Computed values

D022 HfGa<sub>3</sub> by r2SCAN meta-GGA -> Allen–Dynes logarithmic average frequency 14.3 meV, λ<sub>ep</sub>⟨(ħω)²⟩ with the r²SCAN functional 81 meV²
KHg2In2 in I4/mmm by DFT (PBEsol) -> Allen–Dynes logarithmic average frequency 4.9 meV, defect-free London length λ<sub>L</sub> 47 nm, superconducting coherence length in the clean limit 366 nm, relative width of the superconducting gap distribution on the Fermi surface 44 %, λ⟨ω²⟩ 38 meV²
Sc<sub>2</sub>BeAl in Fm-3m by r2SCAN meta-GGA -> Allen–Dynes logarithmic average frequency 25.7 meV, λ<sub>ep</sub>⟨(ħω)²⟩ with the r²SCAN functional 250 meV²
SrTl<sub>3</sub> in P6<sub>3</sub>/mmc by DFT (PBEsol) -> Allen–Dynes logarithmic average frequency 4.9 meV, defect-free London length λ<sub>L</sub> 54 nm, superconducting coherence length in the clean limit 172 nm, relative width of the superconducting gap distribution on the Fermi surface 12 %, λ⟨ω²⟩ 37 meV²
SrRu<sub>2</sub>Si<sub>2</sub> in I4/mmm by DFT (PBEsol) -> Allen–Dynes logarithmic average frequency 21.2 meV, λ⟨ω²⟩ 177 meV²
Li<sub>2</sub>IrGe in F-43m by DFT (PBEsol) -> Allen–Dynes logarithmic average frequency 13.5 meV, defect-free London length λ<sub>L</sub> 34 nm, superconducting coherence length in the clean limit 2063 nm, λ⟨ω²⟩ 223 meV²